Calculated properties

HSE06 on r2SCAN+rVV10 geometries gives a freestanding (112)-oriented tetragonal HfO2 (P42/nmc) thin film with a thickness of 8 cation layers (O exchanged for NH on both surfaces at 3 per 36 Å² each, indexed to lattice parameters 3.6, 3.6 and 5.2 Å) (remark: not checked against measurements) a specific surface energy (mean of both faces, relative to the crystal and free NH3 and H2O at 0 K) of 2.65 J/m², an excess energy over the bulk monoclinic (P21/c) polymorph and free NH3 and H2O molecules at 0 K of 905.1 meV per cation, an energy of the parent bulk crystal relative to the bulk monoclinic (P21/c) phase of 154.7 meV per cation and a substitution energy relative to the clean slab, per O replaced by NH, with NH3 as reactant and H2O as by-product (negative if exothermic) of 0.725 eV.

r2SCAN on r2SCAN+rVV10 geometries predicts that a free-standing (101) film of 8 cation layers cut from polar orthorhombic (Pca21) ZrO2 (polar axis c, with 1 × (Cl⁻ added on the positive face and H⁺ added on the negative face) per 37 Å² cell) (remark: not checked against measurements) has a specific surface energy (mean of both faces, relative to the crystal and free HCl at 0 K) of 1.11 J/m², a formation energy relative to monoclinic P21/c bulk and gas-phase HCl at 0 K of 372.4 meV per cation, an energy of the parent bulk crystal relative to the bulk monoclinic (P21/c) phase of 50.0 meV per cation and a HCl adsorption energy per pair of charges placed on the faces, relative to the clean slab (negative if exothermic) of -3.641 eV.

one-shot HSE06 on r2SCAN+rVV10 orbitals and geometries gives a free-standing (210) slab of antipolar orthorhombic (Pbca) Hf0.5Zr0.5O2 with 7 cation layers (indexed with a = 10.0 Å, b = 5.2 Å, c = 5.1 Å, alternating Hf/Zr layers, no adsorbates) (remark: not checked against measurements) a specific surface energy (mean of both faces) of 1.65 J/m², a relative energy ΔE referenced to monoclinic P21/c bulk of 594.9 meV per cation and an energy of the parent bulk crystal relative to the bulk monoclinic (P21/c) phase of 55.1 meV per cation.